First-principles data

Zn substituting for Hf near the a-HfO2/a-InGa3Zn2O8 interface, 0.9 Å into the amorphous HfO2 from interface 2, at a site bonded to 6 O; HSE06 (remark: one site in one model; involves a charge at which the stack's own anions bond to each other; this method missed its lab check; includes rebonding); mass-weighted displacement ΔQ between the charge states (0/-2): 10.4 amu^½ Å
4H-SiC (P63mc), Sc on Si's site next to vanadium (V, which isn't a vacancy) on Si's site, on the quasi-cubic site of Si and the quasi-cubic site of Si, net spin 1 μB at charge +1 and 0 μB at charge 0, in a metastable form at charge 0; DD-r2SCAN; mass-weighted displacement ΔQ between the charge states (+1/0): 1.08 amu^½ Å; largest displacement of an atom between the charge states (+1/0): 0.14 Å